Computed values

[r2SCAN] Ca2YAu2AgIn3 (Cm, monoclinic), Ca-site Cd, substitution level 1/6: lattice parameter along the a axis = 7.945 angstrom, unit-cell edge length b = 13.73 angstrom, lattice constant c = 3.800 angstrom, doped-site bond distance d_avg, averaged over the 11 nearest neighbours = 3.172 angstrom, relative change in volume per atom = -1.157 %
[PBEsol] Cs2ThI6 (P-3m1), (10-10) surface, 21.7 Å film: surface energy per unit area = 0.1 J m-2
[HSE06] Cd3Se2Te (Cc, monoclinic), (010) face, 3.8 Å thick film: surface energy per unit area = 0.2 J m-2
[HSE06] ScSH (P-6m2, hexagonal), (11-20) face, 5.2 Å thick film: computed lowest direct band-gap energy E_dir = 1.800 eV
[r²SCAN+D3(BJ)-ATM] Ba8IrO2 (P-1, triclinic), neutral native O interstitial, 33-atom cell, μi = μi(pure element): ΔEf = -5.1 eV
[HSE06] In5GaN6 (P2, monoclinic), neutral H at an interstitial site, calculated in a cell of 24 atoms: computed largest gap near EF = 0.563 eV, computed occupied-unoccupied gap = 0.000 eV
[HSE06] Pt2AgAuGa4 (Pm): ΔEf = -0.5 eV/atom
[HSE06] molybdenum phosphide (P3m1, trigonal), Mo-site K, substitution level 1/18: density of states within about 0.4 eV of the Fermi energy = 0.296 states/eV per atom
[PBEsol] Zr2NbSi2 (P4/mbm, tetragonal) (remark: without LO-TO splitting): highest Γ-point phonon frequency = 442 cm^-1
[PBEsol] Ba5AgZn4 (P4/mmm, tetragonal), (110) face, 5.7 Å thick film: electron work function = 2.4 eV
[r2SCAN] Rb3AuSn4 (Pmmn), (100) surface, 10.6 Å film: conduction band minimum below the vacuum level = 2.9 eV
[HISS] Ti2InN MAX phase: density of states within about 0.4 eV of the Fermi energy = 0.320 states/eV per atom